First-principles data

SiH3N(C(CH3)(NCH(CH3)2))(CH(CH3)2)* → iPr-amd* + SiH3* on the Ni/Si-terminated NiSi(111) surface, iPr-amd: N,N'-diisopropylacetamidinate
functional: rev-vdW-DF2
remark: this method missed its lab check; a lower, chelated state may have been missed
activation barrier from the adsorbed reactant: 0.75 eV

amorphous Ga-Zn oxide (Ga:Zn = 2:1), O atom (neighbours Ga at 1.83 Å (which has 4 O), Ga at 1.84 Å (5 O), Zn at 2.02 Å (4 O)), defect-free, quenched sample 4, 1 eV broadening, energy scale calibrated to ZnO's measured peak
functional: LAK with a full core hole on r2SCAN geometries
remark: such values missed their lab check; a learned potential made the glass
onset of the O K-edge absorption (where the cross-section reaches 0.25 Mb): 532.78 eV
centroid of the O K-edge absorption (over 528 to 548 eV): 538.48 eV
peak energy of the O K-edge absorption (the only peak): 535.0 eV

non-crystalline In–Ga–Zn oxide with [In]:[Ga]:[Zn] = 1:4:1, Ga atom (bonded to 4 O and 1 H; to 5 O without the defect; 1.78 Å from the defect) at an O vacancy holding two H (charge +2; as one H on metal and a hydroxyl; the missing O was bonded to 1 In, 1 Ga and 1 Zn; nearest metals Ga at 2.1 Å, Zn at 2.2 Å, In at 2.7 Å, Ga at 2.8 Å and Zn at 3.1 Å)
functional: LAK on r2SCAN geometries
remark: such values missed their lab check; a learned potential made the glass
quadrupole coupling C_Q of ⁷¹Ga: 9.8 MHz

β-Si3N4(0001) (NH2: 6.0 nm⁻², NH: 6.0 nm⁻²), band of the wag of NH2 bonded to Hf and Si (mixed with the twist of NH2 bonded to Hf and Si; the higher in wavenumber of 2 such; one mode per cell) at the reacting site before the step N-HfCl(NH2)2* + NH3 → N-Hf(NH2)3* + HCl (earlier: HfCl4 binds at N-H and loses Cl as HCl, then NH3 replaces the grafted group's Cl with NH2, releasing HCl (twice)), supercell cross-section 1.5 nm²
functional: rev-vdW-DF2
remark: not checked against measurements
infrared intensity (per cell, field normal to the surface): 17 km/mol

one N atom replacing one O atom in amorphous Ga-Zn oxide (Ga:Zn atomic ratio 1:1), charge 0, with N bonded to Ga at 1.91 Å, Ga at 1.95 Å, Zn at 1.97 Å, Zn at 2.43 Å
functional: DFT (r2SCAN)
remark: a learned potential made the glass
Bader charge of that N: -1.21 e

Ir(100) with a 1,5-cyclooctadiene adlayer, 1.86 nm² cell, cod: 1,5-cyclooctadiene
functional: optB88-vdW//rev-vdW-DF2
remark: not checked against measurements; at best metastable in rev-vdW-DF2; a forced packing, past saturation
mean adsorption energy per adsorbate (negative if bound) (4.8 per nm²): 0.63 eV

SiH3Cl adsorbed on Si-terminated C54-TiSi2(111) precovered with 4.4 CH3CH(CH3)O per nm², 1.36 nm² cell
functional: optB88-vdW//rev-vdW-DF2
remark: the same calculation in rev-vdW-DF2 missed its lab check on clean surfaces; the surface itself rearranges; the layer rearranges into a lower form than its reference; an adsorbed state may be short-lived; a pose with a barely broken bond is lower; the search may have missed a lower arrangement of the layer
change in adsorption energy from the clean surface (positive if weaker): 0.03 eV

OH-terminated α-Al2O3(0001) with 15.3 bridging OH nm⁻², band of the bend of OH bonded to two Al (mixed with the bend of CH bonded to two C and Ru; the highest in wavenumber of 3 such; one mode per cell) at the reacting site after the step Ru(chd)(CO)3 → Ru(chd)(CO)2* + CO (chd = 1,3-cyclohexadiene), supercell cross-section 1.4 nm²
functional: r2SCAN+rVV10
remark: not checked against measurements; the product may have lower forms
infrared intensity (per cell, field normal to the surface): 1.2 km/mol

m-Hf0.5Zr0.5O2 (011) slab in vacuum (P21/c, 8 cation layers), hafnium planes alternating with zirconium planes, each surface having 1 oxygen atom(s) per 38 Å² cell replaced with 2 chlorine atoms apiece
functional: r2SCAN+rVV10
remark: not checked against measurements
effective coordination number in cation layer 1 (counted from the face with the higher vacuum level): 5.7
effective coordination number in cation layer 2 (counted from the face with the higher vacuum level): 6.4
effective coordination number in cation layer 3 (counted from the face with the higher vacuum level): 6.8
effective coordination number in cation layer 4 (counted from the face with the higher vacuum level): 6.7
effective coordination number in cation layer 5 (counted from the face with the higher vacuum level): 6.7
effective coordination number in cation layer 6 (counted from the face with the higher vacuum level): 6.7

rutile TiO2 in No. 136, H(i)-Al(Ti) complex, charge -1, spin 1/2, about C1 symmetry, nucleus: Al with 6 O at 1.87 to 1.97 Å, part of the defect, 3.49 Å from the atom with the most spin
functional: PBEsol on HSE06 geometries
remark: the isotropic part lacks core polarization
isotropic ²⁷Al hyperfine coupling a: 0.17 MHz
axial ²⁷Al hyperfine coupling b (A∥ = a + 2b): 0.20 MHz

cyclo[C(CH3)(SiH3)CHCHCHCH] adsorbed on Si-terminated ZrSi2(021) (axes c < a < b)
functional: rev-vdW-DF2
remark: this method missed its lab check
adsorption energy (negative if bound): -1.33 eV
formation energy (against CH4(g), SiH4(g) and H2(g)): 5.27 eV

HfSiO4 in No. 141, N(O)-F(O) complex, charge -1, spin 1/2, about Cs symmetry, nucleus: Si with 4 O at 1.64 to 1.68 Å and 1 Si at 2.64 Å, 2.64 Å from the atom with the most spin
functional: hybrid DFT (HSE06)
remark: this charge is never the stable one; the isotropic part lacks core polarization
principal ²⁹Si hyperfine value (smallest in size): -26.8 MHz
principal ²⁹Si hyperfine value (middle in size): -26.9 MHz
principal ²⁹Si hyperfine value (largest in size): -62.1 MHz

α-cristobalite SiO2(101) with 4.9 single silanols per nm², band of the Si-O stretch of O bonded to Si and Zr (mixed with the Zr-O stretch of O bonded to Si and Zr; one mode per cell) at the reacting site after the step O-SiMe3* + ZrCl4 → O-ZrCl3* + SiMe3Cl (earlier: SiMe3(NMe2) binds at O-H and loses NMe2 as HNMe2), 1.6 nm² cell
functional: DFT (PBEsol)
remark: the product may have lower forms
mean length of the stretching bonds: 1.633 Å

4H-SiC, Mg(Si)-B(C) complex, on the quasi-cubic site of C and the quasi-cubic site of Si, net spin 1 μB at charge -2 and 0 μB at charge -3
functional: DFT (r2SCAN)
remark: the pair isn't bound at some charges; one charge would lose its carrier to a band; such values missed their lab check
relaxation energy (charge -2, from the geometry of charge -3): 0.34 eV
Huang Rhys factor (charge -2, from the geometry of charge -3): 4.5
effective phonon energy (charge -2, along the -2/-3 configuration coordinate): 67 meV
relaxation energy (charge -3, from the geometry of charge -2): 0.33 eV
Huang Rhys factor (charge -3, from the geometry of charge -2): 4.3
effective phonon energy (charge -3, along the -2/-3 configuration coordinate): 67 meV

isolated neutral La–Pb atom pair, spin-polarized (unrestricted), lowest state found
functional: scalar-relativistic CCSD(T)
remark: unlike r2SCAN's
net number of unpaired spins (0.7 Å apart): 3

diamond cubic Si, Cl(i)-Sb(Si) complex, most favourable atomic arrangement for each defect charge
functional: hybrid DFT (HSE06)
relaxation volume (charge 0): 29.0 Å³
slope of the formation energy with tensile biaxial strain in the (001) plane (charge 0, minimum over orientations): -240 meV/%
slope of the formation energy with tensile biaxial strain in the (001) plane (charge 0, maximum over orientations): -204 meV/%
slope of the formation energy with tensile strain under uniaxial stress along [110] (charge 0, minimum over orientations): -185 meV/%
slope of the formation energy with tensile strain under uniaxial stress along [110] (charge 0, maximum over orientations): -40 meV/%